Simulation summary

* pyrite-type OsS2 (space group Pa-3, cubic): GGA-PBE isotropic shear modulus μ (Hill approximation) 139.1 GPa, Young's modulus (Voigt–Reuss–Hill average) 337.2 GPa, C11 452.8 GPa, C12 66.36 GPa, C44 111.4 GPa, isotropic Poisson ratio (VRH) 0.212
* tetragonal SrAl2TiO6 (space group P4/mmm, tetragonal), lattice fixed to that of SrAl2HfO6: MACE-MPA-0 (machine-learned potential) isotropic shear modulus μ (Hill approximation) 97.48 GPa, Young's modulus (Voigt–Reuss–Hill average) 245.6 GPa, C11 308.4 GPa, C12 127.9 GPa, C13 88.41 GPa, C33 309.7 GPa